Computed values

1. gas-phase reaction MoH2Cp2 + SiH(NH2)3 → MoH3Cp + Si(NH2)3(cyclo[CHCHCHCHCH]), second reactant: a molecular model of a hydride on nitride; surface modeled: silicon nitride: ωB97X-D3(BJ) Mo-H distance (new bond in the first product) 1.71 Å, Mo-H Mayer bond order (new bond in the first product) 0.91, Hirshfeld charge on the Mo in the first product 0.40 e, Si-C distance (new bond in the second product) 1.91 Å, Si-C Mayer bond order (new bond in the second product) 0.92, Hirshfeld charge on the Si in the second product 0.45 e